r²SCAN+rVV10 gives BaBiP [Cmcm] a ⟨V_Bader⟩(Ba) of 28.3 Å3, a ⟨V_Bader⟩(Bi) of 38.5 Å3 and a ⟨V_Bader⟩(P) of 28.8 Å3. r²SCAN+rVV10 gives Cs₂LiVS₄ [Fddd] a ⟨V_Bader⟩(Cs) of 38.5 Å3, a ⟨V_Bader⟩(Li) of 3.5 Å3, a ⟨V_Bader⟩(V) of 9.6 Å3 and a ⟨V_Bader⟩(S) of 37.2 Å3. r2SCAN predicts that SrCuZn₂Ga [Imm2] has a ⟨V_Bader⟩(Sr) of 18.8 Å3, a ⟨V_Bader⟩(Cu) of 19.1 Å3, a ⟨V_Bader⟩(Zn) of 19.3 Å3 and a ⟨V_Bader⟩(Ga) of 20.5 Å3. r2SCAN predicts that CoPaUS₄ [P1̄] has a ⟨V_Bader⟩(Co) of 12.6 Å3, a ⟨V_Bader⟩(Pa) of 19.4 Å3, a ⟨V_Bader⟩(U) of 20.6 Å3 and a ⟨V_Bader⟩(S) of 24.2 Å3.